Task: estimate the r²SCAN result for Be₅Zr (P6/mmm, #191).
Answer: formation energy per atom -0.26 eV/atom

Q: What does r2SCAN+U give for FeCuCs₂O₄ (I4̄, #82)?
A: The formation energy per atom is -1.36 eV/atom.

Q: What does r²SCAN give for Sn₂MgGd₂ (P4/mbm, #127)?
A: The formation energy per atom is -0.70 eV/atom.

Task: estimate the r²SCAN result for KAl(CO3)2 (R-3).
Answer: formation energy per atom -2.09 eV/atom

Task: estimate the r²SCAN result for Sc₄AsP₂ (C2/c, #15).
Answer: formation energy per atom -1.40 eV/atom

Q: What does r2SCAN+U give for V4Si2O11 (P-1)?
A: The formation energy per atom is -2.67 eV/atom.

Q: What does GGA-PBE give for TiCs₂Se₃ (Cmcm, #63)?
A: The formation energy per atom is -1.29 eV/atom.

Q: What does r²SCAN give for PbMgCs₂ (Cmcm, #63)?
A: The formation energy per atom is -0.25 eV/atom.

Task: estimate the r2SCAN+rVV10 result for Y3AlC (Pm-3m).
Answer: formation energy per atom -0.54 eV/atom

Task: estimate the r²SCAN result for ZnBaAs₂ (Imm2, #44).
Answer: formation energy per atom -0.87 eV/atom

Q: What does r2SCAN+rVV10 give for ZnLiCsS₂ (I4̄m2, #119)?
A: The formation energy per atom is -1.36 eV/atom.

Q: What does r²SCAN give for PdBaF₄ (I4/mcm, #140)?
A: The formation energy per atom is -2.82 eV/atom.

Q: What does r2SCAN+U give for Cr₃Y₂O₁₂ (P1, #1)?
A: The formation energy per atom is -2.37 eV/atom.

Task: estimate the r2SCAN+U result for NbFeO₄ (C2/m, #12).
Answer: formation energy per atom -2.44 eV/atom

Q: What does r²SCAN give for Ag₅Mg₄Na (P4/m, #83) (spin-restricted)?
A: The formation energy per atom is -0.14 eV/atom.

Q: What does r²SCAN give for Be₂SeS (P4̄m2, #115)?
A: The formation energy per atom is -1.06 eV/atom.

Q: What does r2SCAN+D4 give for CH₅PO (P2₁/m, #11)?
A: The formation energy per atom is -0.48 eV/atom.

Task: estimate the r²SCAN result for B2 CdHo.
Answer: formation energy per atom -0.39 eV/atom

Q: What does r²SCAN give for HfCu₂TeS₂ (C2/m, #12)?
A: The formation energy per atom is -0.82 eV/atom.

Task: estimate the HSEsol result for Ca2SbCl (I41/amd).
Answer: formation energy per atom -1.67 eV/atom

Q: What does r2SCAN+D4 give for As₄S₄N₂H₆ (P1, #1)?
A: The formation energy per atom is -0.24 eV/atom.

Q: What does r2SCANh give for PbGeTeO₆ (P312, #149)?
A: The formation energy per atom is -1.43 eV/atom.

Q: What does r2SCAN+U give for V₂Tl₂K₂O₇ (C2/m, #12)?
A: The formation energy per atom is -2.07 eV/atom.

Task: estimate the r²SCAN result for TaNiSr₂O₆ (I4/m, #87).
Answer: formation energy per atom -2.75 eV/atom

Q: What does r2SCAN+rVV10 give for Zr3N2S2Cl2 (P-3m1)?
A: The formation energy per atom is -2.05 eV/atom.

Task: estimate the r²SCAN result for TaMnN (P4/nmm, #129).
Answer: formation energy per atom -0.78 eV/atom

Task: estimate the r2SCANh result for TiThPb₂O₆ (P4mm, #99).
Answer: formation energy per atom -2.65 eV/atom

Q: What does GGA-PBE give for UB₂C (R3̄m, #166)?
A: The formation energy per atom is -0.39 eV/atom.

Q: What does GGA-PBE give for NiMnP (P6̄2m, #189)?
A: The formation energy per atom is -0.55 eV/atom.

Task: estimate the HSE result for La₂NCl₃ (Ibam, #72).
Answer: formation energy per atom -2.39 eV/atom

Task: estimate the r2SCAN+D4 result for IrTeI (C2/m, #12).
Answer: formation energy per atom -0.22 eV/atom

Task: estimate the r2SCAN+rVV10 result for K3BCl6 (C2/m).
Answer: formation energy per atom -1.82 eV/atom